First-principles data

RPBE predicts that a lone Co adatom at a step of Ni(100) whose edge runs along a close-packed row has an energy at the step's foot relative to the terrace of -0.337 eV.
r2SCAN+rVV10 gives Sb-substituted TiO2 (rutile phase, 4 Sb replacing Ti, 1 Ti vacancy, 16 f.u. cell) (most favorable arrangement found, cell and ions relaxed, space group C2/m, axes referred to ideal rutile, a ≤ b) (remark: this method missed its lab check; the rutile cell can't hold a distortion that may lower it; undoped rutile TiO2 comes out much too soft) a soft-mode frequency along a of 66 cm-1, a soft-mode frequency along b of 66 cm-1, a soft-mode frequency along c of 120 cm-1, a soft-mode share of the ionic permittivity along a of 0.52, a soft-mode share of the ionic permittivity along b of 0.48 and a soft-mode share of the ionic permittivity along c of 0.21.
harmonic transition-state theory on rev-vdW-DF2 gives the reaction SiHCl3* → SiHCl2* + Cl* on Si-terminated NbSi2(10-12) precovered with 16.3 F per nm² (1.53 nm² cell) (remark: this method missed its lab check on clean surfaces' barriers; the layer has a lower arrangement that the search missed; the barrier may be too high, as the path starts above the reactants' lowest state; the surface itself rearranges; the layer rearranges into a higher form than its reference, and a lower one may exist; may include a further rebuilding of the surface) a log10 of the reaction probability per collision from the gas (300 °C, if the layer doesn't block it) of -39.1.
r²SCAN predicts that vacancy-mediated Si diffusion in molybdenum phosphide (MoP) in P-6m2 (substituting for P, as a complex with a vacant P site) has a Bader charge of Si (in the lowest state) of -0.12 e, a magnetic moment of Si (in the lowest state) of 0 μB, a relaxation volume (in the lowest state) of -4.4 Å³, a shortest Si-Mo distance (in the lowest state) of 2.49 Å and a shortest Si-P distance (in the lowest state) of 3.16 Å.
LAK with a full core hole on r2SCAN geometries predicts that an O atom (neighbours Ga at 1.92 Å (which has 6 O), Ga at 1.97 Å (5 O), In at 2.06 Å (5 O); 2.52 Å from the defect) at an O vacancy (charge 0; the missing O was bonded to 2 In and 1 Ga; nearest metals Ga at 1.5 Å, In at 1.9 Å, In at 2.4 Å, In at 3.2 Å and Ga at 3.3 Å) in amorphous In-Ga oxide (In:Ga = 2:1) (remark: such values missed their lab check; a learned potential made the glass) has a shift of the onset of the O K-edge absorption (relative to the same atom without the defect) of -0.25 eV and a shift of the centroid of the O K-edge absorption (relative to the same atom without the defect) of -0.19 eV.
TASK predicts that O_i near the a-Al2O3/bixbyite In2O3(001) interface (7.5 Å into the bixbyite In2O3 from interface 1, bonded to 1 In + 2 O at charge +2, bonded to 4 In at charge -2) (remark: one site in one model; not converged with the cell's size; the same calculation in HSE06 missed its lab check) has an effective correlation energy U (charge +1) of 0.53 eV.
PBEsol at r2SCAN's lattice predicts that Al on Si's site next to interstitial Cr in diamond cubic Si in Fd-3m (charge 0, C3v symmetry) has a bond length Al-Si (the shortest at the defect, 64-site cell, one k-point) of 2.358 Å.
r2SCAN+rVV10 gives the band of the Ti-O stretch of O bonded to Mo and Ti (mixed with the Mo-O stretch of O bonded to Mo and Ti; the higher in wavenumber of 2 such; one mode per cell) at the reacting site after the step MoO2Cl2 → MoO2Cl* + Cl* on bare TiN(100) (1.2 nm² cell) (remark: such values missed their lab check in r2SCAN+rVV10; the product may have lower forms) a harmonic wavenumber of 455 cm-1.
r²SCAN gives an O atom (bonded to 1 In and 2 Ga; 3.49 Å from the defect) at interstitial H (charge +1; as a hydroxyl; nearest metals Ga at 2.5 Å, Ga at 2.5 Å, In at 2.8 Å, In at 2.8 Å and Ga at 3.2 Å) in amorphous InGaZnO4 (remark: not checked against measurements; a learned potential made the glass; includes a lasting rearrangement of the glass; without the cell's charged background, about 0.2 eV higher per unit of positive charge; with the core hole its sign may differ) an initial-state O 1s binding-energy shift (relative to its element's mean in the defect-free film) of 0.27 eV and an initial-state O 1s binding-energy shift (relative to the same atom without the defect) of -0.15 eV.
PBEsol (partly with r2SCAN force constants) + T-matrix and Boltzmann transport predicts that Mg_i in zinc-blende gallium antimonide in F-43m (+2 charge state, excluding phonon scattering by free carriers) (remark: the same calculation in r2SCAN missed its lab check on dopants that give free carriers; the defect's scattering is probably a little low; the host's gap nearly or wholly closes in this functional) has a threshold defect concentration (lowering the lattice thermal conductivity at 300 K by 10%) of 3.3e+19 cm⁻³ and a threshold defect concentration (lowering the lattice thermal conductivity at 300 K by 50%) of 6.1e+20 cm⁻³.
G0W0 from r2SCAN + r2SCAN relaxation energies gives Ta_Ga in GaAl3P4 in P-43m (ordered alloy) (remark: spin-orbit coupling matters here, and is left out; less sure for a partly filled d or f shell; not converged with the cell's size; not checked against measurements) a transition level above valence band (+2/+1) of 0.86 eV.
LAK on r2SCAN geometries predicts that an H atom (neighbours In at 1.89 Å (which has 5 O), In at 1.92 Å (5 O); nearest O at 2.37 and 2.51 Å) at an O vacancy with one H 3.6 Å away (charge 0; as H on metal; the missing O was bonded to 4 In; the metals nearest to the vacant site are In at 2.0 Å, In at 2.2 Å, In at 2.4 Å, In at 2.5 Å and In at 3.5 Å) in amorphous indium zinc oxide with an atomic In:Zn ratio of 5:1 (remark: not checked against measurements; a learned potential made the glass; it may ionize in a larger cell; this form is never the stable one in HSE06) has an isotropic ¹H hyperfine coupling of 15.1 MHz, a principal ¹H hyperfine value (smallest in size) of 14.3 MHz, a principal ¹H hyperfine value (middle in size) of 14.5 MHz and a principal ¹H hyperfine value (largest in size) of 16.5 MHz.